Simulation summary

Within optB88-vdW//rev-vdW-DF2, the reaction CH3CH(CH3)OH* → CH3C(CH3)OH* + H* on Mo(110) precovered with 1.7 C6H6 per nm² (1.75 nm² cell) (remark: the same calculation in rev-vdW-DF2 missed its lab check on clean surfaces' barriers; the clean surface's cell may differ in width) is found to have an energy of the transition state less that on the clean surface, both relative to the gas of 0.20 eV.
the reaction Ru(cymene)(tmm)* → Ru(cymene)* + tmm* on Ru(0001) precovered with 7.5 O per nm² (1.59 nm² cell, cymene: p-cymene, tmm: trimethylenemethane) was studied in optB88-vdW//rev-vdW-DF2 (remark: the same calculation in rev-vdW-DF2 missed its lab check on clean surfaces' barriers; the clean surface's value is doubtful; only an estimate, as no saddle converged; it binds differently on the clean surface), where its energy of the transition state less that on the clean surface, both relative to the gas equals -1.13 eV.
the elementary step *HCOOH → *CHOH + *O on Rh(211) in the presence of 1.7 adsorbed MeCp per nm² (1.78 nm² cell) was studied in rev-vdW-DF2 (remark: this method missed its lab check on clean surfaces' barriers; the layer has a lower arrangement that the search missed; the clean surface's cell may differ in width), where its energy of the transition state less that on the clean surface, both relative to the gas equals -0.08 eV.
the reaction Ir(EtCp)(chd)* → Ir(cyclo[CH2CHCHCHCHCH])(EtCp)* + H* on Ir(211) precovered with 7.7 NH per nm² (1.82 nm² cell, chd: 1,3-cyclohexadiene) was studied in r2SCAN+rVV10//rev-vdW-DF2 (remark: the same calculation in rev-vdW-DF2 missed its lab check on clean surfaces' barriers; it binds differently on the clean surface; the clean surface's value is doubtful), where its energy of the transition state less that on the clean surface, both relative to the gas equals 3.59 eV.
Within r2SCAN+rVV10//rev-vdW-DF2, the reaction Ti(N(CH3)2)4* → Ti(N(CH3)2)3* + N(CH3)2* on Si-terminated C54-TiSi2(111) precovered with 8.8 Si per nm² (1.82 nm² cell) (remark: the same calculation in rev-vdW-DF2 missed its lab check on clean surfaces' barriers; the barrier may be far too high, as the path may not begin at the reactant's lowest pose; the search may have missed a lower arrangement of the layer; the clean surface was searched harder than the layer; it binds differently on the clean surface; the clean surface's cell may differ in width) is found to have an energy of the transition state less that on the clean surface, both relative to the gas of 0.47 eV.
the dissociation of adsorbed Rh(CH2CHCH2)(CO)2 into adsorbed Rh(CH2CHCH)(CO)2 and adsorbed H on the Si-terminated (011) surface of MnP-type RhSi (b < a < c setting) precovered with 20.2 Rh per nm² (1.58 nm² cell) was studied in rev-vdW-DF2 (remark: this method missed its lab check on clean surfaces' barriers; the barrier may be too high, as the path starts above the reactants' lowest state; it binds differently on the clean surface), where its energy of the transition state less that on the clean surface, both relative to the gas equals -2.24 eV.
the reaction SiHCl3* → SiHCl2* + Cl* on Si-terminated CoSi2(111) precovered with 1.3 iPr-amd per nm² (1.49 nm² cell, iPr-amd: N,N'-diisopropylacetamidinate) was studied in r2SCAN+rVV10//rev-vdW-DF2 (remark: the same calculation in rev-vdW-DF2 missed its lab check on clean surfaces' barriers; the clean surface's cell may differ in width; it binds differently on the clean surface), where its energy of the transition state less that on the clean surface, both relative to the gas equals -0.04 eV.
Within optB88-vdW//rev-vdW-DF2, the Si2Cl6* → SiCl2SiCl3* + Cl* step on NiSi(111) with Ni/Si termination and a dmap precoverage of 1.9 nm⁻² (1.54 nm² cell, dmap: 1-dimethylamino-2-propoxide) (remark: the same calculation in rev-vdW-DF2 missed its lab check on clean surfaces' barriers; the layer has a lower arrangement that the search missed; the saddle is mainly another motion than the bond's breaking; the clean surface's cell may differ in width) is found to have an energy of the transition state less that on the clean surface, both relative to the gas of -0.19 eV.
the reaction SiHCl3* → SiHCl2* + Cl* on Si-terminated TaSi2(10-12) precovered with 7.9 Cl per nm² (1.53 nm² cell) was studied in RPBE//rev-vdW-DF2 (remark: the layer has a lower arrangement that the search missed; the surface itself rearranges; counts from the reactant's rearranged layer; the top may be too high, as its layer is in a higher form than the reactant's; may include a further rebuilding of the surface; it binds differently on the clean surface), where its energy of the transition state less that on the clean surface, both relative to the gas equals 2.26 eV.
the reaction Co(iPr-amd)2* → Co(iPr-amd)* + iPr-amd* on Co/Si-terminated CoSi(100) precovered with 10.2 H per nm² (1.56 nm² cell, iPr-amd: N,N'-diisopropylacetamidinate) was studied in optB88-vdW//rev-vdW-DF2 (remark: the same calculation in rev-vdW-DF2 missed its lab check on clean surfaces' barriers; the clean surface was searched harder than the layer; only an estimate, as no saddle converged; the clean surface's value is doubtful; it binds differently on the clean surface), where its energy of the transition state less that on the clean surface, both relative to the gas equals 2.04 eV.
the reaction Ni(CH2CHCH2)(Cp)* → Ni(CH2CHCH)(Cp)* + H* on Al/Ni-terminated NiAl(110) precovered with 3.0 (Cp) per nm² (1.64 nm² cell) was studied in rev-vdW-DF2 (remark: this method missed its lab check on clean surfaces' barriers; the barrier may be too high, as the path starts above the reactants' lowest state; the clean surface was searched harder than the layer; the clean surface's cell may differ in width), where its energy of the transition state less that on the clean surface, both relative to the gas equals 0.78 eV.